Computed values

amorphous In-Ga-Zn oxide (In:Ga:Zn = 1:3:6), O atom (bonded to 1 In, 1 Ga and 2 Zn; 3.59 Å from the defect) at an O vacancy holding two H (charge 0; as two H on metals; the missing O was bonded to 1 In, 1 Ga and 2 Zn; nearest metals Ga at 1.8 Å, Zn at 1.8 Å, Zn at 2.5 Å, In at 2.9 Å and Zn at 3.5 Å) by LAK on r²SCAN geometries (remark: such values missed their lab check; a learned potential made the glass; includes a lasting rearrangement of the glass) -> quadrupole coupling C_Q of ¹⁷O 2.97 MHz
Mo(110)-(2×1) with 0.5 ML of O in threefold hollow sites, intact adsorbed Hf(NMe2)4, areal coverage of 0.89 per square nanometer by r²SCAN on r²SCAN+rVV10 geometries (remark: partly dissociated, with a bond stretched by over 18%; at best metastable, as a reacted form is lower) -> work function with the adsorbate 3.70 eV
isolated neutral Na–Pt diatomic system, lowest-energy electronic solution found, vs. two non-interacting atoms by scalar-relativistic r²SCAN (remark: not checked against measurements; lacks spin-orbit coupling, which matters here) -> interaction energy (1.5 Å apart) 9.155 eV, interaction energy (1.6 Å apart) 5.357 eV, interaction energy (1.8 Å apart) 1.277 eV, interaction energy (2 Å apart) -0.732 eV, interaction energy (2.2 Å apart) -1.902 eV
amorphous oxide of Ga and Zn in the atomic ratio 1:1, O atom (bonded to 1 Ga and 2 Zn at 1.80 to 1.96 Å), no defects, quench #2 by r²SCAN (remark: such values missed their lab check; a learned potential made the glass; the sign means little, as η is near 1) -> quadrupole coupling C_Q of ¹⁷O -4.39 MHz, field-gradient asymmetry η 1
fluorinated monoclinic ZrO2(-111), with 18.0 F per nm², ligand transfer F* + AlCl(CH3)2 → Cl* + AlF(CH3)2, which hands Cl to a top Zr atom (originally bonded to 5 F and 3 O), 1.33 nm² cell by ωB97M-V//r²SCAN+rVV10 (remark: not checked against measurements; the starting site has a lower form; the surface is metastable, as it has a lower form) -> adsorption energy before reaction (negative if bound) -1.49 eV, reaction energy (from the separated reactants to the adsorbed products, before desorption) -1.45 eV, reaction energy (from the separated reactants to the separated products, in the surface's lowest form found) 0.18 eV
clean (111) surface of copper, inhibitor layer of octylphosphonic acid (bound by OctPO3H2 → PC8H18O3* + ½ H2), 1.48 nm² supercell by r²SCAN+rVV10 (remark: this method missed its lab check on layers' densities and losses) -> saturation coverage (until sites run out or further molecules gain over 1.4 eV less than the first) 5.4 molecules per nm²
Si-terminated CoSi2(111) with an adlayer of CH, surface cell area 1.12 nm² by rev-vdW-DF2 -> work function (0.9 per nm²) 4.89 eV, mean Bader charge per adsorbate (0.9 per nm²) -1.43 e
gas-phase dissociation Mo(O)Et⁺ (rearranged) → MoO⁺ + C2H5 by ωB97M-V//ωB97X-D3(BJ) (remark: not checked against measurements; a ground state's spin is unsure) -> dissociation energy at 0 K 3.20 eV
baddeleyite-type (P21/c) ZrO2 with Ca substituting 3.12% of the cations, dopant-compensating vacancies on 1.56% of the O sites and additional uncompensated vacancies on 1.56% of the O sites, fully relaxed Zr31CaO62 supercell, one special quasi-random structure by r²SCAN+rVV10 -> mean Born effective charge of Ca 2.66 e, mean Born effective charge of Zr 5.21 e, mean Born effective charge of O -2.65 e
Si in #227, ordered alloy with In substituting for 1 of 16 Si atoms, F-43m Si15In cell, zero net charge, [111] tensile loading, transverse and shear stresses relaxed by r²SCAN -> true tensile stress (at 15% tensile strain) 17.7 GPa, true tensile stress (at 17.5% tensile strain) 18.1 GPa, true tensile stress (at 18.8% tensile strain) 17.9 GPa, true tensile stress (at 20% tensile strain) 17.2 GPa
gas-phase dissociative ionization e⁻ + SiPhF3 → SiF3⁺ + Ph + 2 e⁻ by B2GP-PLYP-D3(BJ)//ωB97X-D3(BJ) (remark: not checked against measurements) -> thermochemical threshold energy at 0 K 13.81 eV
a (110) superlattice of rutile TiO2 and HfO2, 1 and 1 cation planes in turn, stress-free, space group Pm, the ideal rutile cell's axes a ≤ b by PBEsol on r²SCAN+rVV10 geometries (remark: not checked against measurements) -> mean Born effective charge of Ti along a 5.12 e, mean Born effective charge of Ti along b 5.12 e, mean Born effective charge of Ti along c 6.80 e, mean Born effective charge of Hf along a 5.78 e, mean Born effective charge of Hf along b 5.78 e, mean Born effective charge of Hf along c 6.16 e
InGaZnO4 in #10, lithium–silicon complex (Li_Zn–Si_Ga), Ga and Zn ordered in rows, charge 0, C1 symmetry, local vibrational mode: the 4th highest of 4 by r²SCAN -> share of the mode's kinetic energy (on the defect's Si) 0.28, share of the mode's kinetic energy (on an O 1.69 Å from the defect's Si) 0.26, share of the mode's kinetic energy (on an O 1.67 Å from the defect's Si) 0.25, share of the mode's kinetic energy (on an O 1.64 Å from the defect's Si, the higher in share of 2 such) 0.08, share of the mode's kinetic energy (on an O 1.64 Å from the defect's Si, the lower in share of 2 such) 0.06
isolated neutral Cr–Ga diatomic system, different orbitals for different spins, lowest state found by scalar-relativistic r²SCAN -> expectation value of S² (2 Å apart) 9.30, expectation value of S² (2.2 Å apart) 9.45, expectation value of S² (2.4 Å apart) 8.91
reaction Rh(hfac)(CO)2(g) + 4 O3(g) + 1/2 H2(g) → Rh(s) + CF3CHO(g) + CF2O(g) + 2 CO2(g) + 2 CO(g) + 4 O2(g) + HF(g), hfac: hexafluoroacetylacetonate by optB88-vdW//rev-vdW-DF2 (remark: this method missed its lab check, putting depositions too far uphill) -> electronic reaction energy -12.21 eV, reaction free energy with each gas at 1 bar (200 °C) -16.38 eV, reaction free energy with each gas at 1 bar (300 °C) -17.23 eV, reaction free energy with each gas at 1 bar (400 °C) -18.07 eV
amorphous InGaZnO_x (In/Ga/Zn molar ratio 1/1/2), Zn atom (bonded to 4 O; 3.31 Å from the defect) at interstitial H (charge -1; as a hydroxyl; nearest metals Zn at 2.5 Å, Zn at 2.5 Å, Zn at 2.6 Å, Ga at 2.7 Å and In at 2.8 Å) by LAK on r²SCAN geometries (remark: such values missed their lab check; a learned potential made the glass; metals trap two of the electrons, and in HSE06 such forms are almost never as stable as charge +1; includes a lasting rearrangement of the glass) -> quadrupole coupling C_Q of ⁶⁷Zn 22.5 MHz
HfMoSi in Pnma, r2SCAN structure, axes b < a < c by HSE06 -> product ρλ of resistivity and mean free path (constant mean free path, along a) 22.8 ×10⁻¹⁶ Ω m², product ρλ of resistivity and mean free path (constant mean free path, along b) 28.1 ×10⁻¹⁶ Ω m², product ρλ of resistivity and mean free path (constant mean free path, along c) 23.7 ×10⁻¹⁶ Ω m², product ρλ of resistivity and mean free path (constant mean free path, from the conductivity's mean over directions) 24.7 ×10⁻¹⁶ Ω m²
hexagonal SiC (4H, P6₃mc) with 1.3×10²¹ P atoms/cm³ occupying 2.78% of the C positions, r2SCAN cell dimensions of the dopant-free crystal, periodic neutral dopants, h site 4-fold coordinated by Si, local point group 3m, spin-orbit effects excluded by HSE06 on r²SCAN geometries (remark: this method missed its lab check; another form is close in energy, and other methods may prefer it) -> optical effective mass along c (undoped host with as many electrons in rigid bands) 0.695 m_e, optical effective mass perpendicular to c (undoped host with as many electrons in rigid bands) 0.365 m_e
TS1 for H3PO4-assisted Si–N hydrolysis of Si(NHSiH3)(NH2)2-NHSiH3 (Si3N4 cluster model) in water, 3 further explicit waters, etchant at 1 mol/L, associative path; at this point: Si-O forms by ωB97M-V/SMD//B3LYP-D4 -> Si-N Wiberg bond order (bond to the leaving group) 0.82, intrinsic atomic orbital charge on the central Si 1.75 e, intrinsic atomic orbital charge on the leaving N -1.19 e, Si-O Wiberg bond order (forming bond) 0.09
gaseous 4-MeOC6H4NH2⁺, doublet, cation of: 4-methoxyaniline by ωB97X-D3(BJ) -> Hirshfeld spin population on the O atom 0.15, Hirshfeld spin population on the CH3 group 0.01
intermediate in the aqueous cleavage of the Ta-N bond of TaO(OH)2-NHTaO(OH)2 (a cluster model of the oxidised surface of a nitride of Ta) by H3PO4, 3 further explicit waters, etchant at 1 mol/L, a path on which the metal first binds the new group; at this point: with the bond whole and a new group other than water on the metal by B3LYP-D4/C-PCM -> Ta-N distance (bond to the leaving group) 2.190 Å
barium-doped tetragonal HfO2 (space group P42/nmc) with Ba on 3.12% of its cation sites and compensating vacancies on 1.56% of its O sites, coherent with the (111) plane of the polar phase at -1% biaxial strain, in its own most stable orientation, one SQS supercell (Hf31BaO63) by r²SCAN+rVV10 (remark: not checked against measurements; the tetragonal cell is distorted, and is tetragonal only on average) -> mean optical permittivity 4.75
oxygen vacancy with incorporated fluorine near the interface between amorphous HfO2 and the amorphous InGaZnO4 beneath it, distance from interface 1 into the amorphous HfO2: 1.1 Å by HISS (remark: one site in one model; includes a wider rearrangement of the stack; not checked against measurements) -> binding energy (positive if bound) relative to a free F atom (charge +1 before and after) 7.87 eV
amorphous InGaZnO_x (In/Ga/Zn molar ratio 5/1/3), In atom (bonded to 5 O; to 6 O without the defect; 2.29 Å from the defect) at an O vacancy (charge +2; the missing O was bonded to 3 In and 1 Zn; nearest metals In at 2.3 Å, In at 2.3 Å, Zn at 2.6 Å, In at 2.6 Å and In at 3.7 Å) by HSE06 on r²SCAN geometries (remark: such values missed their lab check, which had only other elements; a learned potential made the glass) -> quadrupole coupling C_Q of ¹¹⁵In -131 MHz